Simulation summary

| Compound | Case | Functional | Remark | Energy to move that O into the electrode [eV] |
|---|---|---|---|---|
| a shorted capacitor of polar (Pca21) Hf0.5Zr0.5O2 (001) between Zr-ended ZrB2(0001) electrodes | 8 cation planes thick, ordered alloy, AlB2-type ZrB2 strained to fit the film, abrupt single-domain model, polarization counted from cubic fluorite, polarized from bottom to top, with one O moved from the film's outermost layer into the electrode at the top interface, one per 79 Å², neutral cell | PBEsol on r²SCAN+rVV10 geometries | the same calculation in r2SCAN+rVV10 missed its lab check; the moved atom left the layer that it was put in; the film became distorted at an interface | 0.10 |
| a shorted capacitor of polar (Pca21) ZrO2 (001) between Pt(110) electrodes | 8 cation planes thick, fcc Pt strained to fit the film, abrupt single-domain model, polarization counted from cubic fluorite, polarized from bottom to top, with one O moved from the film's outermost layer into the electrode at the bottom interface, one per 80 Å², neutral cell | r²SCAN+rVV10 | this method missed its lab check; the electrode is strained by up to 5.3%; an electrode reconstructed; the defect may be spread over several sites | 2.87 |
| short-circuited metal-ferroelectric-metal capacitor with (001)-oriented Pca21 Hf<sub>0.5</sub>Zr<sub>0.5</sub>O<sub>2</sub> and IrAl(110) electrodes | 8 cation planes thick, ordered alloy, CsCl-type IrAl strained to fit the film, abrupt single-domain model, polarization counted from cubic fluorite, polarized from bottom to top, with one O moved from the film's outermost layer into the electrode at the top interface, one per 79 Å², neutral cell | PBEsol with a finer k-mesh on r²SCAN+rVV10 geometries | the same calculation in r2SCAN+rVV10 missed its lab check; an electrode reconstructed; the defect may be spread over several sites | 3.31 |
| a shorted capacitor of polar (Pca21) ZrO2 (001) between Ru(0001) electrodes | 8 cation planes thick, hcp Ru strained to fit the film, abrupt single-domain model, polarization counted from cubic fluorite, polarized from bottom to top, with one O moved from the film's outermost layer into the electrode at the top interface, one per 80 Å², neutral cell | RPBE on r²SCAN+rVV10 geometries | the same calculation in r2SCAN+rVV10 missed its lab check; the electrode is strained by up to 5.5%; includes a slide or shear of the stack | 3.97 |
| orthorhombic (Pca2_1) HfO<sub>2</sub>(001) ferroelectric capacitor with O-terminated RuO<sub>2</sub>(100) electrodes at zero bias | 8 cation planes thick, rutile RuO2 strained to fit the film, abrupt single-domain model, polarization counted from cubic fluorite, polarized from bottom to top, with one O moved from the film's outermost layer into the electrode at the bottom interface, one per 79 Å², neutral cell | PBEsol with a finer k-mesh on r²SCAN+rVV10 geometries | the same calculation in r2SCAN+rVV10 missed its lab check; an electrode reconstructed | 3.71 |
| short-circuited Ru(0001)/Hf<sub>0.5</sub>Zr<sub>0.5</sub>O<sub>2</sub>(001)/Ru(0001) capacitor with a polar Pca2_1 film | 8 cation planes thick, ordered alloy, hcp Ru strained to fit the film, abrupt single-domain model, polarization counted from cubic fluorite, polarized from bottom to top, with one O moved from the film's outermost layer into the electrode at the top interface, one per 79 Å², neutral cell | PBEsol with a finer k-mesh on r²SCAN+rVV10 geometries | the same calculation in r2SCAN+rVV10 missed its lab check; the electrode is strained by up to 5.9% | 3.37 |